Relaxed structures from a DFT study of these cases:
- a Zn vacancy with added H near the interface of amorphous Al2O3 on ZnO(11-20)
- a Zn vacancy near the interface of amorphous Al2O3 on ZnO(11-20)

They can include metastable forms and reference structures, such as a clean host or a free molecule. Learned potentials proposed many of the starting structures, and made any amorphous part.

A periodic cell (Al50O139Zn63, charge -1, net moment 1 μB), relaxed in r2SCAN:
252
Lattice="11.2082 0 0 0 10.4233 0 0 0 24.4161" pbc="T T T"
Zn 7.527 2.715 0.264
O 3.935 7.174 0.512
O 9.649 1.745 0.583
Zn 3.815 5.175 0.628
O 7.546 10.075 0.593
Zn 9.54 10.213 0.597
O 7.528 4.646 0.659
O 3.774 2.095 0.847
Zn 1.853 2.636 0.794
O 1.853 4.638 0.752
O 9.458 7.306 0.839
Zn 1.989 7.932 0.786
Zn 7.621 7.966 0.837
O 1.979 9.836 0.78
Zn 3.725 0.089 0.948
Zn 9.282 5.277 0.952
O 6.716 2.106 2.165
Zn 6.629 5.216 2.242
Zn 6.718 0.152 2.314
Zn 10.331 2.531 2.254
O 4.72 4.662 2.282
Zn 4.816 7.815 2.274
O 4.867 9.806 2.335
O 10.37 9.781 2.337
Zn 1.021 10.411 2.347
O 1.023 1.974 2.378
Zn 4.872 2.697 2.409
O 10.393 4.53 2.354
O 1.119 7.193 2.424
O 6.672 7.215 2.352
Zn 10.471 7.827 2.444
Zn 1.018 5.24 2.477
O 9.453 1.963 3.91
Zn 7.596 2.628 3.854
O 7.57 4.6 3.897
O 3.904 7.221 3.92
O 7.581 9.796 3.907
O 3.898 1.966 3.95
Zn 2.016 2.571 3.974
O 2.016 4.549 3.988
Zn 3.858 5.242 3.955
Zn 9.445 5.167 3.996
O 9.473 7.147 3.989
Zn 2.037 7.846 4.031
Zn 7.61 7.808 3.978
O 2.016 9.817 3.975
Zn 3.897 10.405 3.955
Zn 9.451 10.411 3.957
O 6.686 1.954 5.493
Zn 10.406 2.554 5.535
O 4.803 4.586 5.546
Zn 6.685 5.181 5.548
O 1.074 1.934 5.576
Zn 4.836 2.617 5.567
O 10.425 4.531 5.571
Zn 1.076 5.173 5.611
O 1.091 7.151 5.606
O 6.696 7.159 5.594
Zn 4.837 7.775 5.581
Zn 10.418 7.761 5.609
O 10.375 9.742 5.566
O 4.828 9.759 5.587
Zn 1.017 10.383 5.578
Zn 6.7 10.403 5.569
Zn 3.743 0.023 7.006
O 9.481 1.886 7.141
Zn 7.621 2.522 7.136
O 7.64 4.496 7.124
O 3.906 1.92 7.179
Zn 2.023 2.576 7.178
O 2.045 4.538 7.198
Zn 9.5 5.133 7.212
Zn 3.903 5.199 7.201
O 9.49 7.11 7.214
O 3.94 7.204 7.244
Zn 2.034 7.731 7.239
Zn 7.623 7.741 7.231
O 2.002 9.713 7.168
O 7.556 9.722 7.206
Zn 9.447 10.333 7.218
Zn 10.434 2.477 8.748
O 4.881 4.513 8.729
O 6.731 1.824 8.767
O 1.098 1.876 8.762
Zn 4.89 2.501 8.791
O 10.427 4.449 8.805
Zn 1.085 5.098 8.838
Zn 6.728 5.111 8.751
O 1.105 7.057 8.82
Zn 10.475 7.733 8.809
O 10.414 9.698 8.786
Zn 1.099 10.318 8.824
O 6.748 7.081 8.879
Zn 4.842 7.63 8.938
Zn 6.777 10.279 8.924
O 5.083 9.498 9.659
Zn 2.078 2.471 10.325
Zn 7.686 2.466 10.346
O 7.679 4.439 10.324
O 9.546 1.798 10.384
Zn 3.898 4.797 10.44
O 3.875 6.832 10.433
O 9.596 7.023 10.434
Zn 2.13 7.696 10.401
O 1.772 9.54 10.389
O 7.848 9.627 10.414
O 3.968 2.435 10.45
O 1.926 4.489 10.474
Zn 9.553 5.04 10.468
Zn 7.729 7.678 10.462
Zn 9.682 10.224 10.542
O 5.083 9.481 11.174
Zn 10.543 2.381 11.922
Zn 4.843 7.636 11.932
O 1.204 1.78 11.992
O 6.791 1.768 12.039
Zn 6.818 5.06 11.989
Zn 6.766 10.163 11.997
Zn 4.881 2.381 12.117
O 10.52 4.341 12.094
Zn 10.497 7.618 12.065
Zn 1.25 10.193 12.072
O 4.962 4.486 12.157
Zn 1.144 5.153 12.165
O 6.745 7.051 12.234
O 1.231 7.158 12.287
O 10.504 9.591 12.264
O 8.025 4.109 13.141
O 9.238 6.527 13.238
O 2.742 9.431 13.208
O 2.478 4.237 13.338
O 7.989 9.306 13.28
O 9.336 1.531 13.424
Al 7.767 2.42 13.399
Al 2.063 2.517 13.38
O 3.817 6.799 13.429
O 3.598 1.682 13.454
Al 4.044 5.029 13.597
Al 7.845 7.566 13.566
Al 2.349 7.769 13.559
Al 9.671 4.829 13.652
Al 9.605 9.961 13.898
Al 3.734 0.089 14.183
O 5.41 10.085 14.342
O 0.668 2.856 14.383
O 0.223 5.517 14.381
O 11.152 0.287 14.631
O 6.804 1.984 14.8
Al 10.441 1.973 14.838
O 9.99 8.374 14.836
O 4.893 4.19 14.894
O 9.56 3.695 15.078
Al 11.174 7.069 15.128
O 1.414 8.125 15.096
Al 6.779 0.223 15.287
O 7.536 7.364 15.338
Al 1.298 4.321 15.37
O 8.563 10.391 15.529
O 2.62 0.276 15.671
O 2.752 5.545 15.71
Al 1.023 9.839 15.699
Al 6.172 3.221 15.922
O 2.443 3.029 16.102
O 6.864 4.876 16.248
Al 3.786 4.144 16.314
O 4.975 7.72 16.327
Al 9.009 7.847 16.253
Al 6.33 6.557 16.417
O 10.169 1.831 16.608
O 10.322 6.694 16.634
Al 9.947 3.58 16.799
Al 3.183 1.563 16.945
O 4.707 2.65 16.936
O 0.317 4.394 16.907
O 6.313 0.053 16.995
Al 3.438 6.738 16.976
Al 9.474 0.213 17.079
O 11.148 9.761 17.207
O 7.3 2.761 17.331
O 4.531 5.373 17.507
Al 5.03 9.133 17.629
O 1.73 6.812 17.741
O 8.755 8.806 17.693
O 3.936 0.077 17.888
Al 7.409 4.586 17.916
Al 0.167 5.921 17.99
O 7.189 6.603 18.008
Al 7.004 1.259 18.175
O 9.175 4.455 18.164
O 3.875 7.907 18.409
O 2.131 1.575 18.483
O 8.66 0.751 18.599
O 2.778 4.147 18.919
Al 7.605 8.106 18.866
Al 11.098 9.032 18.855
Al 1.312 3.058 19.118
Al 4.497 4.516 19.077
O 10.68 7.311 19.135
O 6.159 9.13 19.127
Al 2.827 0.127 19.238
O 6.253 4.178 19.236
Al 2.362 7.65 19.158
O 1.627 9.236 19.325
O 10.849 2.4 19.357
O 0.384 4.765 19.428
Al 9.959 3.964 19.755
O 6.278 1.484 19.884
Al 9.669 1.271 20.078
O 10.377 9.96 20.179
O 8.635 2.785 20.312
Al 5.732 10.272 20.441
Al 6.963 3.137 20.517
O 2.189 6.647 20.505
O 8.152 7.748 20.495
Al 2.307 4.808 20.695
Al 9.791 6.968 20.659
O 3.928 10.301 20.675
O 4.183 4.744 20.817
O 1.74 3.044 20.896
O 9.464 5.24 20.919
O 6.87 4.386 21.807
O 11.033 7.659 21.767
O 6.646 9.668 21.83
Al 10.87 9.928 21.95
O 1.379 0.16 22.02
O 10.132 1.177 21.962
Al 5.286 5.09 22.129
O 5.459 6.852 22.144
Al 7.102 7.8 22.116
Al 1.635 1.965 22.222
Al 1.6 7.11 22.154
O 1.806 5.285 22.38
Al 3.137 10.118 22.358
Al 8.641 4.95 22.525
O 2.933 8.28 22.538
O 3.294 1.581 22.725
O 8.481 6.808 22.773
O 8.78 3.301 23.102
Al 10.107 2.262 23.371
Al 4.58 7.932 23.414
O 10.146 9.238 23.435
O 0.661 2.747 23.511
O 4.617 4.179 23.514
O 6.12 1.587 23.608
O 10.286 5.337 23.603
Al 10.211 7.382 23.562
O 4.516 9.818 23.581
Al 6.356 10.178 23.605
Al 4.549 2.403 23.677
Al 0.826 5.117 23.794
O 6.394 8.261 23.801
O 0.863 7.013 23.919

A periodic cell (Al50O139Zn63, charge +1, net moment 3 μB), relaxed in r2SCAN:
252
Lattice="11.2082 0 0 0 10.4233 0 0 0 24.4161" pbc="T T T"
Zn 7.536 2.677 0.263
O 3.946 7.165 0.521
O 9.666 1.736 0.586
Zn 3.832 5.163 0.612
O 7.562 10.053 0.602
Zn 9.554 10.2 0.582
O 3.785 2.083 0.845
Zn 1.867 2.619 0.783
O 1.872 4.621 0.756
O 7.56 4.577 0.757
O 9.472 7.277 0.843
Zn 1.993 7.913 0.763
Zn 7.638 7.936 0.82
O 2.001 9.81 0.827
Zn 3.748 0.076 0.923
Zn 9.311 5.246 0.925
O 6.716 2.086 2.198
Zn 10.339 2.534 2.247
Zn 6.721 0.133 2.303
O 4.726 4.663 2.294
Zn 6.627 5.221 2.272
Zn 4.818 7.817 2.26
O 4.868 9.806 2.346
O 10.374 9.78 2.345
O 1.03 1.975 2.38
Zn 4.877 2.694 2.393
O 10.405 4.531 2.373
O 1.123 7.193 2.431
O 6.678 7.213 2.361
Zn 10.476 7.823 2.429
Zn 1.022 10.413 2.351
Zn 1.033 5.239 2.458
O 3.897 1.985 3.944
O 9.463 1.979 3.92
Zn 7.604 2.638 3.854
O 7.575 4.614 3.929
O 3.909 7.227 3.922
O 7.599 9.806 3.913
Zn 3.894 0.002 3.958
Zn 9.466 0.004 3.953
Zn 2.021 2.593 3.963
O 2.017 4.572 4
Zn 3.865 5.249 3.958
Zn 9.452 5.186 3.988
O 9.477 7.168 3.998
Zn 7.612 7.821 3.974
Zn 2.043 7.852 4.02
O 2.02 9.822 3.978
O 6.699 1.972 5.501
Zn 10.421 2.59 5.528
Zn 6.691 10.416 5.55
O 1.079 1.966 5.573
Zn 4.834 2.606 5.562
O 4.808 4.588 5.558
O 10.42 4.567 5.584
Zn 1.076 5.2 5.611
Zn 6.676 5.218 5.554
O 1.091 7.181 5.615
O 6.689 7.196 5.601
Zn 4.822 7.821 5.579
Zn 10.425 7.798 5.598
O 4.821 9.798 5.567
O 10.414 9.78 5.569
Zn 1.073 10.417 5.584
Zn 7.642 2.575 7.12
O 7.631 4.553 7.14
O 9.506 1.939 7.152
O 3.905 1.953 7.164
Zn 2.04 2.58 7.174
O 2.026 4.553 7.203
Zn 3.887 5.196 7.194
Zn 9.499 5.17 7.221
O 3.903 7.17 7.202
O 9.496 7.153 7.21
Zn 2.036 7.792 7.232
Zn 7.629 7.79 7.227
O 2.022 9.771 7.179
O 7.64 9.767 7.156
Zn 3.896 10.399 7.218
Zn 9.498 10.39 7.204
O 6.737 1.919 8.742
O 4.917 9.7 8.67
O 1.106 1.931 8.785
Zn 10.44 2.531 8.776
Zn 4.871 2.56 8.774
O 10.438 4.506 8.82
O 4.834 4.562 8.789
Zn 1.1 5.132 8.845
Zn 6.695 5.167 8.756
O 1.122 7.108 8.844
O 6.702 7.139 8.85
Zn 10.47 7.755 8.809
O 10.418 9.734 8.818
Zn 1.085 10.386 8.793
Zn 6.699 10.369 8.797
Zn 4.825 7.799 8.859
Zn 7.678 2.529 10.342
O 7.65 4.503 10.318
O 9.525 1.813 10.375
O 3.988 2.157 10.399
Zn 2.128 2.521 10.354
O 9.536 7.076 10.397
Zn 2.115 7.746 10.438
O 1.754 9.608 10.374
O 7.653 9.668 10.369
O 2.025 4.534 10.454
Zn 3.924 5.092 10.466
Zn 9.524 5.084 10.48
O 3.966 7.113 10.478
Zn 7.659 7.69 10.472
Zn 9.536 10.243 10.531
Zn 10.542 2.376 11.932
O 1.215 1.798 11.983
O 6.797 1.833 12.013
Zn 6.79 5.079 12.017
Zn 6.787 10.243 12.03
Zn 4.87 2.415 12.083
O 10.509 4.343 12.058
O 4.909 4.509 12.109
Zn 10.452 7.6 12.057
Zn 4.853 7.792 12.139
Zn 1.122 10.227 12.09
Zn 1.133 5.107 12.177
O 1.189 7.128 12.201
O 6.726 7.074 12.235
O 10.428 9.582 12.208
O 5.003 9.709 12.484
O 8.015 4.119 13.126
O 9.212 6.509 13.187
O 2.535 9.401 13.175
O 2.464 4.194 13.323
O 7.976 9.314 13.293
O 9.327 1.525 13.401
O 3.63 1.646 13.392
Al 7.772 2.431 13.399
Al 2.081 2.46 13.441
O 3.729 6.775 13.414
Al 2.251 7.726 13.542
Al 9.665 4.82 13.642
Al 4.005 5.018 13.614
Al 7.847 7.568 13.581
Al 9.591 9.936 13.914
Al 3.8 10.4 13.938
O 0.63 2.846 14.345
O 0.215 5.514 14.347
O 11.148 0.253 14.585
O 5.351 9.986 14.674
O 6.801 1.943 14.778
Al 10.429 1.945 14.826
O 9.947 8.326 14.825
O 4.916 4.169 14.854
O 9.546 3.679 15.063
Al 11.148 7.041 15.148
O 1.378 8.079 15.091
Al 1.305 4.298 15.337
O 7.526 7.329 15.334
Al 6.838 0.225 15.365
O 8.604 10.396 15.534
O 2.631 0.252 15.558
O 2.771 5.505 15.676
Al 1.055 9.825 15.654
Al 6.182 3.186 15.915
O 2.467 2.98 15.983
O 6.885 4.834 16.236
Al 3.798 4.099 16.283
O 4.982 7.667 16.314
Al 8.988 7.794 16.277
Al 6.326 6.503 16.419
O 10.198 1.815 16.595
O 10.306 6.646 16.64
Al 3.201 1.492 16.842
Al 9.97 3.564 16.781
O 4.712 2.608 16.888
O 0.343 4.374 16.877
Al 3.459 6.7 16.963
O 6.371 0.029 17.052
Al 9.517 0.194 17.09
O 11.176 9.74 17.183
O 7.317 2.724 17.319
O 4.56 5.328 17.473
Al 5.046 9.085 17.614
O 1.754 6.785 17.718
O 8.768 8.79 17.694
O 3.938 0.02 17.817
Al 7.437 4.549 17.903
Al 0.197 5.895 17.981
O 7.226 6.576 17.988
Al 7.05 1.242 18.204
O 9.201 4.417 18.155
O 2.16 1.552 18.413
O 3.906 7.854 18.407
O 8.707 0.737 18.608
Al 11.136 9.023 18.843
O 2.802 4.121 18.887
Al 7.62 8.078 18.868
Al 1.348 3.017 19.092
Al 4.519 4.488 19.057
O 10.72 7.299 19.119
Al 2.384 7.626 19.141
O 6.166 9.084 19.134
Al 2.857 0.111 19.185
O 6.277 4.148 19.223
O 1.66 9.219 19.307
O 10.883 2.373 19.358
O 0.415 4.739 19.411
Al 9.993 3.938 19.743
O 6.312 1.457 19.897
Al 9.704 1.251 20.083
O 10.415 9.94 20.183
O 8.667 2.769 20.324
Al 5.751 10.242 20.434
Al 6.987 3.115 20.51
O 2.197 6.627 20.491
O 8.178 7.719 20.498
Al 9.828 6.953 20.629
O 3.943 10.292 20.647
Al 2.319 4.786 20.666
O 4.199 4.722 20.797
O 1.774 3.014 20.873
O 9.498 5.226 20.904
O 6.889 4.369 21.799
O 11.044 7.628 21.771
O 6.657 9.642 21.834
O 1.396 0.145 22.037
O 10.148 1.159 21.975
Al 10.892 9.909 21.954
Al 5.297 5.072 22.109
O 5.471 6.833 22.147
Al 1.618 7.082 22.14
Al 7.116 7.774 22.111
Al 1.657 1.951 22.21
Al 3.156 10.101 22.326
O 1.83 5.257 22.366
Al 8.653 4.933 22.482
O 2.946 8.261 22.537
O 3.315 1.565 22.723
O 8.476 6.77 22.796
O 8.786 3.3 23.122
Al 10.123 2.257 23.368
Al 4.589 7.913 23.407
O 10.169 9.211 23.444
O 0.68 2.751 23.504
O 4.644 4.167 23.514
O 6.136 1.565 23.634
O 10.307 5.31 23.602
Al 10.229 7.351 23.552
O 4.525 9.802 23.577
Al 6.37 10.154 23.602
Al 4.565 2.389 23.67
Al 0.85 5.075 23.774
O 6.401 8.243 23.809
O 0.882 6.979 23.918

A periodic cell (Al50O139Zn63, charge -1, net moment 1 μB), relaxed in r2SCAN:
252
Lattice="11.2082 0 0 0 10.4233 0 0 0 24.4161" pbc="T T T"
Zn 7.539 2.707 0.26
O 3.947 7.171 0.513
O 9.671 1.737 0.584
Zn 3.833 5.171 0.621
O 7.562 10.066 0.588
Zn 9.554 10.205 0.589
O 7.544 4.629 0.68
O 3.787 2.09 0.836
Zn 1.869 2.628 0.784
O 1.871 4.631 0.751
O 9.474 7.295 0.841
Zn 1.999 7.93 0.777
Zn 7.638 7.955 0.832
O 1.989 9.833 0.775
Zn 3.736 0.083 0.934
Zn 9.298 5.266 0.944
O 6.726 2.102 2.163
Zn 10.343 2.535 2.25
Zn 6.638 5.221 2.248
Zn 6.724 0.147 2.304
O 4.73 4.664 2.281
Zn 4.826 7.823 2.275
O 4.874 9.811 2.324
O 10.378 9.783 2.333
Zn 1.027 10.414 2.337
O 1.034 1.979 2.369
Zn 4.885 2.699 2.394
O 10.404 4.535 2.361
O 1.126 7.195 2.419
O 6.682 7.218 2.352
Zn 10.48 7.83 2.443
Zn 1.03 5.244 2.469
Zn 7.603 2.635 3.85
O 3.901 1.979 3.922
O 9.462 1.975 3.904
O 7.575 4.609 3.905
O 3.911 7.22 3.91
O 2.021 9.816 3.947
O 7.598 9.805 3.889
Zn 2.028 2.585 3.965
O 2.022 4.564 3.987
Zn 3.872 5.245 3.96
Zn 9.447 5.183 3.995
O 9.476 7.162 3.989
Zn 2.048 7.849 4.028
Zn 7.609 7.822 3.983
Zn 3.896 10.417 3.964
Zn 9.464 10.421 3.956
O 6.698 1.959 5.477
Zn 10.424 2.576 5.524
O 4.811 4.563 5.537
Zn 6.674 5.201 5.55
O 4.815 9.783 5.547
O 10.422 9.765 5.542
O 1.08 1.952 5.554
Zn 4.83 2.581 5.566
O 10.425 4.553 5.57
Zn 1.081 5.186 5.616
O 1.089 7.162 5.597
O 6.688 7.176 5.59
Zn 4.822 7.817 5.593
Zn 10.425 7.787 5.607
Zn 1.081 10.399 5.578
Zn 6.678 10.397 5.554
O 9.503 1.925 7.131
Zn 7.635 2.548 7.111
O 7.638 4.526 7.124
O 7.645 9.748 7.128
O 3.903 1.926 7.153
Zn 2.042 2.543 7.173
O 2.025 4.518 7.192
Zn 3.888 5.17 7.188
Zn 9.499 5.155 7.216
O 3.895 7.136 7.182
O 9.498 7.13 7.206
Zn 2.038 7.776 7.23
Zn 7.626 7.782 7.227
O 2.018 9.748 7.159
Zn 9.493 10.37 7.188
Zn 3.904 10.357 7.261
O 6.742 1.892 8.732
Zn 6.699 5.145 8.742
O 4.912 9.667 8.7
O 1.094 1.905 8.772
Zn 4.869 2.515 8.771
Zn 10.435 2.498 8.759
O 4.851 4.547 8.759
O 10.43 4.476 8.813
Zn 1.098 5.111 8.834
O 1.118 7.075 8.821
O 6.725 7.109 8.848
Zn 10.485 7.756 8.805
O 10.385 9.721 8.797
Zn 1.099 10.339 8.803
Zn 6.68 10.324 8.789
Zn 4.824 7.777 8.851
Zn 2.117 2.493 10.327
Zn 7.662 2.512 10.325
O 7.652 4.489 10.326
O 9.514 1.807 10.373
O 3.986 2.312 10.423
Zn 3.924 4.992 10.444
O 9.545 7.061 10.403
Zn 2.14 7.742 10.405
Zn 7.667 7.684 10.449
O 1.723 9.571 10.389
O 7.656 9.657 10.391
O 1.993 4.535 10.462
Zn 9.527 5.073 10.46
O 3.973 7.049 10.484
Zn 9.548 10.23 10.505
Zn 10.53 2.382 11.911
O 1.193 1.804 11.978
O 6.794 1.829 12.02
Zn 6.795 5.094 12.006
Zn 10.465 7.611 12.04
Zn 6.762 10.233 12.014
Zn 4.87 2.43 12.084
O 10.5 4.347 12.07
O 4.924 4.537 12.142
Zn 4.84 7.769 12.098
Zn 1.12 10.216 12.05
Zn 1.137 5.12 12.154
O 1.18 7.126 12.238
O 6.736 7.093 12.248
O 10.387 9.586 12.232
O 4.982 9.692 12.496
O 8.005 4.13 13.148
O 9.216 6.531 13.218
O 2.504 9.426 13.225
O 9.326 1.538 13.415
O 3.62 1.66 13.407
Al 7.766 2.436 13.394
Al 2.072 2.474 13.4
O 2.458 4.212 13.354
O 3.733 6.795 13.446
O 7.917 9.361 13.376
Al 2.25 7.741 13.547
Al 9.66 4.831 13.641
Al 4.01 5.035 13.619
Al 7.842 7.59 13.592
Al 9.585 9.957 13.913
Al 3.797 10.409 13.932
O 0.654 2.841 14.366
O 0.209 5.508 14.363
O 11.14 0.265 14.603
O 5.328 9.999 14.697
O 6.807 1.938 14.783
Al 10.438 1.958 14.828
O 9.948 8.35 14.833
O 4.911 4.176 14.872
O 9.553 3.688 15.067
Al 11.136 7.046 15.13
O 1.373 8.075 15.111
Al 6.851 0.201 15.337
Al 1.317 4.305 15.333
O 7.534 7.343 15.356
O 2.624 0.263 15.597
Al 1.059 9.829 15.645
O 8.619 10.411 15.566
O 2.776 5.516 15.697
Al 6.18 3.184 15.912
O 2.459 3.002 16.048
O 6.884 4.835 16.243
Al 3.8 4.108 16.299
O 4.991 7.667 16.326
Al 9.001 7.826 16.28
Al 6.337 6.508 16.427
O 10.216 1.839 16.607
O 10.309 6.665 16.641
Al 9.979 3.585 16.778
Al 3.196 1.504 16.857
O 4.718 2.615 16.904
O 0.346 4.394 16.881
O 6.382 0.02 17.041
Al 3.459 6.709 16.967
Al 9.54 0.224 17.094
O 11.177 9.748 17.192
O 7.317 2.726 17.322
O 4.557 5.338 17.493
Al 5.053 9.101 17.604
O 1.756 6.79 17.732
O 8.775 8.783 17.719
O 3.955 0.039 17.84
Al 7.433 4.543 17.907
Al 0.196 5.904 17.979
O 7.213 6.566 18.01
Al 7.053 1.236 18.193
O 9.2 4.422 18.159
O 2.162 1.555 18.44
O 3.901 7.877 18.404
O 8.712 0.745 18.608
Al 11.126 9.02 18.842
O 2.802 4.127 18.907
Al 7.616 8.072 18.872
Al 1.348 3.025 19.101
Al 4.52 4.489 19.067
O 10.717 7.296 19.129
Al 2.385 7.633 19.146
O 6.167 9.085 19.134
Al 2.858 0.109 19.194
O 6.276 4.142 19.231
O 1.654 9.222 19.313
O 10.886 2.378 19.369
O 0.412 4.744 19.414
Al 9.991 3.944 19.748
O 6.316 1.455 19.893
Al 9.705 1.254 20.087
O 10.411 9.941 20.182
O 8.666 2.77 20.319
Al 5.751 10.243 20.432
Al 6.99 3.114 20.518
O 2.204 6.633 20.496
O 8.175 7.722 20.5
Al 9.822 6.953 20.642
Al 2.322 4.792 20.676
O 3.946 10.29 20.653
O 4.202 4.73 20.806
O 1.771 3.024 20.884
O 9.496 5.226 20.914
O 6.891 4.371 21.802
O 11.049 7.641 21.768
O 6.663 9.647 21.829
O 1.399 0.145 22.025
O 10.152 1.158 21.97
Al 10.894 9.908 21.95
Al 5.304 5.076 22.118
O 5.477 6.837 22.145
Al 1.62 7.094 22.144
Al 7.12 7.781 22.116
Al 1.657 1.95 22.212
Al 3.159 10.105 22.335
O 1.824 5.268 22.369
Al 8.662 4.936 22.511
O 2.953 8.266 22.53
O 3.317 1.568 22.714
O 8.491 6.785 22.785
O 8.799 3.293 23.108
Al 10.128 2.252 23.37
Al 4.595 7.92 23.41
O 10.165 9.22 23.437
O 0.683 2.736 23.504
O 4.636 4.171 23.51
O 6.136 1.576 23.607
O 10.308 5.324 23.605
Al 10.228 7.364 23.559
O 4.531 9.807 23.571
Al 6.371 10.165 23.599
Al 4.566 2.393 23.667
Al 0.849 5.105 23.786
O 6.407 8.248 23.803
O 0.885 6.999 23.914
